DFT results

Within transition-state theory on HSE06-D3(BJ)//r²SCAN+rVV10, ZrCl4 adsorbed on non-crystalline HfO₂ with 6.7 surface OH groups per square nanometer (1.19 nm² cell) (remark: not checked against measurements; includes a surface proton's move; one patch of a glass that a learned potential made) is found to have an Arrhenius activation energy of molecular desorption at 250 °C of 2.81 eV, a log10 of the molecular desorption rate constant in s⁻¹ at 150 °C of -14.5, a log10 of the molecular desorption rate constant in s⁻¹ at 250 °C of -8.1, a log10 of the molecular desorption rate constant in s⁻¹ at 350 °C of -3.8 and a log10 of the molecular desorption rate constant in s⁻¹ at 450 °C of -0.7.
Within transition-state theory on rev-vdW-DF2//r²SCAN+rVV10, MoCl5 adsorbed on a full inhibitor layer of butylphosphonic acid (bound by BuPO3H2 → PC4H10O3* + ½ H2; 5.6 per nm²) on clean TiN (100) facet (1.78 nm² cell) (remark: not checked against measurements; the adsorbed precursor is ionized, so this holds only at about one per cell; with estimated vibrations) is found to have an Arrhenius activation energy of molecular desorption at 400 °C of 0.82 eV, a log10 of the molecular desorption rate constant in s⁻¹ at 250 °C of 8.9, a log10 of the molecular desorption rate constant in s⁻¹ at 400 °C of 10.7 and a log10 of the molecular desorption rate constant in s⁻¹ at 550 °C of 11.8.
Within transition-state theory on optB88-vdW//r²SCAN+rVV10, dicarbonyl(methylcyclopentadienyl)(nitrosyl)molybdenum adsorbed on non-crystalline Al₂O₃ with 7.2 surface OH groups per square nanometer (1.11 nm² cell) (remark: not checked against measurements; one patch of a glass that a learned potential made; the slab has a lower form) is found to have an Arrhenius activation energy of molecular desorption at 250 °C of 1.11 eV, a log10 of the molecular desorption rate constant in s⁻¹ at 150 °C of 5.2, a log10 of the molecular desorption rate constant in s⁻¹ at 250 °C of 7.7, a log10 of the molecular desorption rate constant in s⁻¹ at 350 °C of 9.4 and a log10 of the molecular desorption rate constant in s⁻¹ at 450 °C of 10.6.
Within transition-state theory on rev-vdW-DF2//r²SCAN+rVV10, MoCl5 adsorbed on a full inhibitor layer of (dimethylamino)trimethylsilane (bound by SiMe3(NMe2) + H* → SiC3H9* + C2H7N; 2.8 per nm²) on Cu₂O(100) with 5.6 bridging OH/nm² (model of native copper oxide) (1.43 nm² cell) (remark: not checked against measurements; its electronic state is in doubt; the adsorbed precursor is ionized, so this holds only at about one per cell; with estimated vibrations) is found to have an Arrhenius activation energy of molecular desorption at 400 °C of 0.63 eV, a log10 of the molecular desorption rate constant in s⁻¹ at 250 °C of 10.3, a log10 of the molecular desorption rate constant in s⁻¹ at 400 °C of 11.7 and a log10 of the molecular desorption rate constant in s⁻¹ at 550 °C of 12.5.
MoO2Cl2 adsorbed on a full inhibitor layer of butanoic acid (bound by nPrCOOH → C4H7O* + O* + ½ H2; 3.9 per nm²) on bare Mo(110) (1.54 nm² cell) was studied in transition-state theory on r²SCAN+rVV10 (remark: not checked against measurements; it binds more strongly between the inhibitors; the inhibitors move aside, over an unknown barrier; with estimated vibrations), where its Arrhenius activation energy of molecular desorption at 400 °C equals 1.31 eV, its log10 of the prefactor of molecular desorption in s⁻¹ at 400 °C equals 18.2, its log10 of the molecular desorption rate constant in s⁻¹ at 250 °C equals 5.5, its log10 of the molecular desorption rate constant in s⁻¹ at 400 °C equals 8.4 and its log10 of the molecular desorption rate constant in s⁻¹ at 550 °C equals 10.1.
Within transition-state theory on rev-vdW-DF2//r²SCAN+rVV10, (1,3-cyclohexadiene)(p-cymene)ruthenium adsorbed on a full inhibitor layer of bis(dimethylamino)dimethylsilane (bound by SiMe2(NMe2)2 → SiC6H17N2* + ½ H2; 1.9 per nm²), less one molecule per cell, on bare Ru(0001) (1.57 nm² cell) (remark: not checked against measurements; it binds more strongly between the inhibitors; rates may be too high at low temperature; with estimated vibrations) is found to have an Arrhenius activation energy of molecular desorption at 250 °C of 1.10 eV, a log10 of the molecular desorption rate constant in s⁻¹ at 150 °C of 5.9, a log10 of the molecular desorption rate constant in s⁻¹ at 250 °C of 8.4 and a log10 of the molecular desorption rate constant in s⁻¹ at 350 °C of 10.1.
Bis(ethylcyclopentadienyl)ruthenium adsorbed on a full inhibitor layer of 2,2,6,6-tetramethyl-3,5-heptanedione (enol) (bound by Hthd → C11H19O2* + ½ H2; 1.3 per nm²) on clean Cu(111) surface (1.48 nm² cell) was studied in transition-state theory on rev-vdW-DF2//r²SCAN+rVV10 (remark: not checked against measurements; the inhibitors move aside, over an unknown barrier; with estimated vibrations), where its Arrhenius activation energy of molecular desorption at 250 °C equals 0.54 eV, its log10 of the molecular desorption rate constant in s⁻¹ at 150 °C equals 11.7 and its log10 of the molecular desorption rate constant in s⁻¹ at 250 °C equals 13.0.
Mo(CO)6 adsorbed on a full inhibitor layer of methanesulfonic acid (bound by MeSO3H + OH* → CH3SO3* + H2O; 3.4 per nm²) on amorphous SiO2 with 4.1 OH per nm² (1.45 nm² cell) was studied in transition-state theory on ωB97M-V//r²SCAN+rVV10 (remark: not checked against measurements; one patch of a glass that a learned potential made; the slab has a lower form; with estimated vibrations), where its Arrhenius activation energy of molecular desorption at 250 °C equals 0.56 eV, its log10 of the molecular desorption rate constant in s⁻¹ at 150 °C equals 9.7, its log10 of the molecular desorption rate constant in s⁻¹ at 250 °C equals 11.0 and its log10 of the molecular desorption rate constant in s⁻¹ at 350 °C equals 11.8.
HfCl4 adsorbed on a full inhibitor layer of hexafluoroacetylacetone (enol) (bound by Hhfac → C5HO2F6* + ½ H2; 2.0 per nm²) on clean W(110) surface (1.48 nm² cell) was studied in transition-state theory on optB88-vdW//r²SCAN+rVV10 (remark: not checked against measurements; with estimated vibrations), where its Arrhenius activation energy of molecular desorption at 250 °C equals 0.65 eV, its log10 of the molecular desorption rate constant in s⁻¹ at 150 °C equals 10.5, its log10 of the molecular desorption rate constant in s⁻¹ at 250 °C equals 12.0 and its log10 of the molecular desorption rate constant in s⁻¹ at 350 °C equals 13.0.
MoCl5 adsorbed on a full inhibitor layer of benzoic acid (bound by PhCOOH + NH2* → C7H5O2* + NH3; 4.3 per nm²), less one molecule per cell, on a-Si₃N₄ with an areal density of 4.3 per nm² for NH₂ and 4.3 per nm² for NH (1.16 nm² cell) was studied in transition-state theory on HSE06-D3(BJ)//r²SCAN+rVV10 (remark: not checked against measurements; its electronic state is in doubt; one patch of a glass that a learned potential made; the slab has a lower form; with estimated vibrations), where its Arrhenius activation energy of molecular desorption at 400 °C equals 0.52 eV, its log10 of the molecular desorption rate constant in s⁻¹ at 250 °C equals 11.5 and its log10 of the molecular desorption rate constant in s⁻¹ at 400 °C equals 12.7.
MoCl5 adsorbed on a full inhibitor layer of ethanol (bound by EtOH + OH* → C2H5O* + H2O; 3.4 per nm²), less one molecule per cell, on amorphous MoO₃ slab with a surface OH density of 4.1 per nm², modeling the native oxide on molybdenum (1.46 nm² cell) was studied in transition-state theory on r²SCAN+rVV10 (remark: not checked against measurements; one patch of a glass that a learned potential made; with estimated vibrations), where its Arrhenius activation energy of molecular desorption at 400 °C equals 1.54 eV, its log10 of the prefactor of molecular desorption in s⁻¹ at 400 °C equals 18.4, its log10 of the molecular desorption rate constant in s⁻¹ at 250 °C equals 3.6, its log10 of the molecular desorption rate constant in s⁻¹ at 400 °C equals 6.9 and its log10 of the molecular desorption rate constant in s⁻¹ at 550 °C equals 9.0.
MoO2Cl2 adsorbed on model native oxide of W: a-WO₃, 4.1 OH nm⁻² (1.46 nm² cell) was studied in transition-state theory on ωB97M-V//r²SCAN+rVV10 (remark: not checked against measurements; one patch of a glass that a learned potential made), where its Arrhenius activation energy of molecular desorption at 250 °C equals 0.72 eV, its log10 of the molecular desorption rate constant in s⁻¹ at 150 °C equals 8.4, its log10 of the molecular desorption rate constant in s⁻¹ at 250 °C equals 10.0, its log10 of the molecular desorption rate constant in s⁻¹ at 350 °C equals 11.1 and its log10 of the molecular desorption rate constant in s⁻¹ at 450 °C equals 11.9.
MoO2Cl2 adsorbed on a full inhibitor layer of acetylacetone (enol) (bound by Hacac → C5H7O2* + ½ H2; 2.4 per nm²), less one molecule per cell, on bare Pt(111) (1.67 nm² cell) was studied in transition-state theory on rev-vdW-DF2//r²SCAN+rVV10 (remark: not checked against measurements; with estimated vibrations), where its Arrhenius activation energy of molecular desorption at 400 °C equals 1.42 eV, its log10 of the molecular desorption rate constant in s⁻¹ at 250 °C equals 3.7, its log10 of the molecular desorption rate constant in s⁻¹ at 400 °C equals 6.7 and its log10 of the molecular desorption rate constant in s⁻¹ at 550 °C equals 8.7.